formula; case; functional; signed vertical distance of Cu above the clean slab's top atoms [Å]; off-site displacement of Cu [Å]; closest copper–nitrogen contact distance [Å]; closest copper–tantalum contact distance [Å]; Bader effective charge of Cu [e]; maximum displacement of the host atoms [Å]
one Cu_N substitutional defect at 0.8 Å depth under the ε-TaN(10-11) surface with N termination; Cu shifts off the site during geometry optimization; rev-vdW-DF2; 0.53; 1.50; 2.13; 2.57; -0.39; 0.17